compound & space group & theory & result \\
\hline
MgAl$_2$ & Fd-3m, cubic & DFT-PBEsol & ω$_{log}$ 20.3 meV; London magnetic penetration depth of the defect-free crystal 29 nm; superconducting coherence length in the clean limit 1089 nm; product λ⟨ω²⟩ of EPC constant and mean square phonon frequency 281 meV² \\
Rb2MgGeBr6 & Pc & r2SCAN+rVV10 & net magnetic moment μ 0.0 Bohr magnetons per atom \\
Ti$_6$Si$_2$B & P-62m, hexagonal & DFT-r2SCAN & D$_{calc}$ 4.48 g/cc; energy above the convex hull of competing phases -20 meV/atom; energy of cohesion 5.54 eV/atom; DOS at E$_F$ 0.52 per eV per atom \\
Cs2BiReO6 & R3m & DFT-r2SCAN & D$_{calc}$ 5.69 g/cc; energy above the convex hull of competing phases 138 meV/atom; energy of cohesion 4.51 eV/atom \\
potassium trichloride & P4/mmm, tetragonal & r2SCAN+rVV10 & D$_{calc}$ 1.96 g/cc; energy of cohesion 2.42 eV/atom \\
LaY & R-3m, rhombohedral & linear response in PBEsol & electron-phonon mass enhancement parameter λ 0.73 \\
KAgMgTe2 & P2/m & r2SCAN+rVV10 & average volume per atom 31 Å³/atom \\
SrAu2Si2 & I4/mmm & DFT-PBEsol & D$_{calc}$ 9.21 g/cc; DOS at E$_F$ 0.31 per eV per atom \\